- Al4InCo5 (space group P4/mmm), (110) slab, slab thickness = 4.0 Å: PBEsol+SOC work function 4.50 eV
- Sn2CaTe3 (space group P-3m1), (11-20) slab, slab thickness = 11.1 Å: HISS electron affinity 3.70 eV
- GeP, neutral P-on-Ge antisite (P(Ge)) in a sheet, supercell size: 48 atoms: r²SCAN work function 4.26 eV
- YInSe3 (space group Cm): PET-MAD-S 1.6+D3(BJ) (machine-learned potential) volume 28.9 Å³ per atom
- IrKF6 (space group R-3m), (11-20) slab, slab thickness = 3.8 Å: r2SCAN+rVV10 (remark: doubtful: it includes the strain energy of another functional's geometry) surface energy 0.17 J/m²
- Ba3NiO4 (space group R-3c), W substituting for Ni, 1 in 4: r²SCAN (remark: doubtful: the moment doesn't fit the electron count, so bands are partly filled on this k-mesh) net spin moment of the cell 6.806 μB, largest spin moment on one atom 1.355 μB
- Cu3Si2 (space group R-3m), (10-11) slab, slab thickness = 6.9 Å: HSE06 density of states within about 0.2 eV of the Fermi level 0.302 states/eV per atom
- Bi2ScSbSe6 (space group Cm), sheet, 2-layer stack: HSE06+D3 calculated smallest direct gap 1.404 eV, hole mass (harmonic mean over directions) 0.751 m_e
- In2S2Te (space group I41md): PBEsol calculated widest gap near the Fermi level 1.540 eV, calculated gap between filled and empty levels 1.540 eV
- RuCaBN (space group P4/nmm): LDA density of states within about 0.4 eV of the Fermi level 0.534 states/eV per atom
- Na6AsPS8 (space group Pm): LDA (remark: doubtful) electron effective mass 0.65 electron masses
- La6GeTe3S2 (space group C2/m), (010) slab, slab thickness = 6.4 Å: PBEsol calculated band gap 0.00 eV
- SnGeSi4N8 (space group Pm): TPSS hole mass (harmonic mean over directions) 1.197 m_e
- Sn4AuRb3 (space group Pmmn): MACE-MPA-0+D3(BJ) (machine-learned potential) volume 37.6 Å³ per atom
- TaSnPt2Se8 (space group Pm), sheet, 1 layer: rVV10 cleavage energy 0.44 J/m²
- MoZrSi (space group Pnma), (001) slab, slab thickness = 4.1 Å: optB88-vdW density of states within about 0.2 eV of the Fermi level 1.029 states/eV per atom
- mullite-type Al4Bi2O9, Cd dopant on an Al site (Cd(Al)) (6-fold site), sublattice concentration 1/8: HLE16 (remark: doubtful) net spin moment of the cell 1.001 μB
- Pd5NbMg4 (space group P4/mmm), (101) slab, slab thickness = 8.7 Å: HSEsol density of states within about 0.2 eV of the Fermi level 0.397 states/eV per atom
- Rh5Ta4, (100) film, ≈8-Å-thick layer, film plane {110} in the underlying cubic frame, outermost Rh exchanged for Ru: HSE06 work function 3.73 eV
- Cu4Pd4Mn, (110) film, thickness ≈ 11 Å, indices referred to the ordered cell, Au substituted for the outermost Cu: r²SCAN magnetic moment 0.51 μB per atom
- Sn2Pd9Pt (space group P4/mmm): HSE03 density of states within about 0.4 eV of the Fermi level 0.585 states/eV per atom
- Pb2HgO2Cl2 (space group C2/m), sheet, 2 layers: r2SCAN+rVV10 cleavage energy 0.47 J/m²
- SnCdSiO5 (space group C2/c), Al dopant on a Si site (Al(Si)), sublattice concentration 1/4: PBEsol net spin moment of the cell 1 μB, largest spin moment on one atom 0.118 μB
- Ga2In4Te3Se3 (space group Cm): PET-OMat-S+D3(BJ) (machine-learned potential) formation energy -0.38 eV per atom
- MnFe2PdNi2 (space group P4/mmm): SevenNet-0 (machine-learned potential) elastic constant C44 78.02 GPa, Poisson's ratio (Hill average) 0.313, longitudinal speed of sound in a polycrystal 4.888 km/s, transverse speed of sound in a polycrystal 2.550 km/s, elastic Debye temperature 366.8 K
- In4Zn3La2Mg (space group C222), Ge dopant on an In site (Ge(In)) (site 2 of 3), sublattice concentration 1/12: r2SCAN+rVV10+SOC density of states within about 0.4 eV of the Fermi level 0.314 states/eV per atom
- In2Ag3Au3 (space group P3m1), (11-20) slab, slab thickness = 5.9 Å: HSE06 work function 4.27 eV
- PdYAs (space group P31m): r²SCAN lattice constant a 7.081 Å, lattice constant c 4.008 Å
- anticotunnite Li2O, Ni dopant on a Li site (Ni(Li)) (3-fold site), sublattice concentration 1/32: PBEsol net spin moment of the cell 1 μB, largest spin moment on one atom 0.866 μB
- MgMnAu2 (space group P4/mmm): MACE-MPA-0 (machine-learned potential) elastic constant C44 54.67 GPa, Poisson's ratio (Hill average) 0.355, longitudinal speed of sound in a polycrystal 3.441 km/s, transverse speed of sound in a polycrystal 1.631 km/s, elastic Debye temperature 211.1 K
- LiNbO3-type ZnSnO3 (space group R3c), Ag substituting for Sn, 1 in 8: DD-r2SCANH (remark: doubtful: the run may have ended in a false, metastable or unconverged electronic or spin state) calculated widest gap near the Fermi level 1.257 eV, calculated gap between filled and empty levels 0.000 eV; vs measured: undoped ZnSnO3 (R3c): band gap = 3.4 eV
- Al2AuPtLa (space group P4/nmm), (100) slab, slab thickness = 6.6 Å: r2SCAN+SOC (remark: doubtful: it includes the strain energy of another functional's geometry) surface energy 1.30 J/m²